{"compound": "Pd4P", "space_group": "I41/a", "system": "(001) surface, 11.1 Å film", "method": "r²SCAN", "density of states within about 0.2 eV of the Fermi level [states/eV per atom]": 0.439}
{"compound": "LuZnSn₂", "system": "(100) slab, roughly 8 Å in thickness, outermost Lu sites occupied by Y", "method": "HSE06", "density of states within about 0.2 eV of the Fermi level [states/eV per atom]": 0.430}
{"compound": "tetragonal Sc₂NiGa(110) slab", "space_group": "#123", "system": "film thickness 9.1 Å", "method": "r²SCAN", "density of states within about 0.2 eV of the Fermi level [states/eV per atom]": 0.758}
{"compound": "cubic Cr₂FeAl(110) slab", "space_group": "#216", "system": "film thickness 6.0 Å", "method": "mBEEF", "remark": "doubtful", "density of states within about 0.2 eV of the Fermi level [states/eV per atom]": 0.584, "spin polarisation near the Fermi level [%]": -22.77, "largest spin moment on one atom [μB]": 3.335}
{"compound": "LiMgPtSb", "space_group": "F-43m", "system": "(110) surface, 4.6 Å film", "method": "r2SCAN+rVV10", "density of states within about 0.2 eV of the Fermi level [states/eV per atom]": 0.287}
{"compound": "tetragonal ScZrAl(110) slab", "space_group": "#107", "system": "film thickness 11.1 Å", "method": "MVS", "density of states within about 0.2 eV of the Fermi level [states/eV per atom]": 0.857}
{"compound": "trigonal Ir₃Si₂", "space_group": "#164", "method": "r²SCAN", "density of states within about 0.2 eV of the Fermi level [states/eV per atom]": 0.190}
{"compound": "orthorhombic VCoAs(001) slab", "space_group": "#62", "system": "film thickness 3.4 Å", "method": "GGA-PBEsol", "density of states within about 0.2 eV of the Fermi level [states/eV per atom]": 1.244, "spin polarisation near the Fermi level [%]": -13.18, "largest spin moment on one atom [μB]": 0.112}
{"compound": "Pt2NiIn4", "space_group": "R-3m", "system": "(10-11) surface, 10.9 Å film", "method": "GGA-PBEsol", "density of states within about 0.2 eV of the Fermi level [states/eV per atom]": 0.517}
{"compound": "trigonal NiAgBi₂(112̄0) slab", "space_group": "#164", "system": "film thickness 12.9 Å", "method": "r2SCAN+rVV10", "remark": "doubtful", "density of states within about 0.2 eV of the Fermi level [states/eV per atom]": 0.414}
{"compound": "tetragonal tin arsenide", "space_group": "#107", "method": "HSE06", "density of states within about 0.2 eV of the Fermi level [states/eV per atom]": 0.225, "mean Fermi velocity [10⁵ m/s]": 15.54}
{"compound": "trigonal HfTiN(112̄0) slab", "space_group": "#156", "system": "film thickness 9.3 Å", "method": "r2SCAN+SOC", "density of states within about 0.2 eV of the Fermi level [states/eV per atom]": 0.693}
{"compound": "Ca2Cu2Sn", "space_group": "C2/c", "method": "HISS", "density of states within about 0.2 eV of the Fermi level [states/eV per atom]": 0.186}
{"compound": "SrIrGe3", "space_group": "I4mm", "system": "(100) surface, 13.3 Å film", "method": "r2SCAN+SOC", "density of states within about 0.2 eV of the Fermi level [states/eV per atom]": 0.431}
{"compound": "V3B4", "space_group": "Immm", "system": "(010) surface, 7.5 Å film", "method": "r²SCAN", "density of states within about 0.2 eV of the Fermi level [states/eV per atom]": 0.627}
{"compound": "orthorhombic ScTa₂Ru(010) slab", "space_group": "#71", "system": "film thickness 9.0 Å", "method": "r²SCAN", "density of states within about 0.2 eV of the Fermi level [states/eV per atom]": 0.839}
{"compound": "Sr2IrAuIn4", "space_group": "Amm2", "method": "HISS", "density of states within about 0.2 eV of the Fermi level [states/eV per atom]": 0.402}
{"compound": "Co2Pt3Ni4", "space_group": "C2/m", "method": "GGA-PBEsol", "density of states within about 0.2 eV of the Fermi level [states/eV per atom]": 1.054, "spin polarisation near the Fermi level [%]": -61.32, "shear modulus (Hill average) [GPa]": 107.4, "Young's modulus (Hill average) [GPa]": 281.2, "largest spin moment on one atom [μB]": 1.867, "Poisson's ratio (Hill average)": 0.309}
{"compound": "Ag2Cu5", "space_group": "R-3m", "system": "(11-20) surface, 6.7 Å film", "method": "GGA-PBEsol", "remark": "doubtful", "density of states within about 0.2 eV of the Fermi level [states/eV per atom]": 0.331}
{"compound": "tetragonal CaPd₂Au₄", "space_group": "#139", "method": "LDA", "density of states within about 0.2 eV of the Fermi level [states/eV per atom]": 0.372}
{"compound": "tetragonal Sr₅MgIn₄(110) slab", "space_group": "#123", "system": "film thickness 5.7 Å", "method": "HSE06", "density of states within about 0.2 eV of the Fermi level [states/eV per atom]": 0.646}
{"compound": "Ti2Ru4PtAl3", "space_group": "R3m", "method": "r2SCAN+SOC", "density of states within about 0.2 eV of the Fermi level [states/eV per atom]": 0.332}
{"compound": "orthorhombic V₅Cu", "space_group": "#65", "method": "r²SCAN", "density of states within about 0.2 eV of the Fermi level [states/eV per atom]": 1.122}
{"compound": "tetragonal HfNb₂Si₂(101) slab", "space_group": "#127", "system": "film thickness 10.8 Å", "method": "r²SCAN", "density of states within about 0.2 eV of the Fermi level [states/eV per atom]": 0.515}